Computed values

MN12-L run on Ag3 Nb1 S2 Se2 (space group #35) finished: orientationally averaged effective hole mass (harmonic average) = 0.619 m_e
LDA run on Na2 Nb1 S4 V1 (space group #187) finished: bulk modulus B_0 = 90 GPa
PET-OMat-S (machine-learned potential) run on Al6 Co5 (space group #71), +0.8% [100] uniaxial strain finished: E_strain = 0.682 meV/atom, uniaxial stress (+ tensile, − compressive) = 2.170 GPa
r2SCAN run on UCuAs2 (space group P4/nmm), +1.5% biaxial strain in the (001) plane, other dimensions held finished: DOS near E_F (about ±0.2 eV) = 0.712 states/eV per atom, spin polarisation in the vicinity of the Fermi level = 81.05 %, E_strain = 6.569 meV/atom, average of the two in-plane principal stresses (tension taken as positive) = 3.510 GPa
r2SCAN run on C6H22Br4N2Sn (space group P-1), on the lattice of C6H22Cl4N2Sn finished: calculated E_g^dir = 4.540 eV
r2SCAN run on Al1 Cr5 (space group #12) finished: bulk modulus B_0 = 237 GPa
vdW-DF3-opt1 run on N4 Sc2 Ti3 (space group #164) finished: formation energy per atom = -1.92 eV atom⁻¹
r2SCAN run on Mg2 Mo1 Se5 (space group #63), at p = 15 GPa finished: DOS near E_F (about ±0.4 eV) = 0.453 states/eV per atom
MACE-MPA-0 (machine-learned potential) run on BaCuTeO6 (space group P-31c) finished: Hill shear modulus = 31.28 GPa, VRH Young's modulus = 82.98 GPa, highest Gamma-point phonon wavenumber of the calculated cell = 620.8 cm-1, energy relative to the P312 ordering = -0.512 meV/atom, Poisson's ratio (Hill) = 0.326, speed of sound (longitudinal, polycrystalline) = 4.875 km/s
HSE06 run on Al5 Ru1 Ti1 (space group #123), (001) biaxial strain, ε = -1% finished: DOS near E_F (about ±0.2 eV) = 0.267 states/eV per atom
HSE06+D3(BJ) run on HfV2SnS8 (space group P2/m), on the lattice of TiV2SnS8 finished: maximum site-projected spin moment = 1.041 μB
RPA@r2SCAN run on V6GaIr (space group Pm-3) finished: formation energy per atom = -0.36 eV atom⁻¹
PBEsol run on Li1 Pd1 Pt1 Zn1 (space group #139) (remark: doubtful: two programs disagree under PBEsol) finished: DOS near E_F (about ±0.2 eV) = 0.195 states/eV per atom
HISS run on Al1 Fe3 Pt4 (space group #47) finished: net spin moment = 1.34 μB/atom
rVV10 run on ordered NbTe1.25S0.75 (space group #8) finished: calculated band gap = 0.00 eV
r2SCAN run on S1 Se1 Sn4 Te2 (space group #12) finished: average distance from the Sn site to its 6 nearest neighbors = 3.073 Å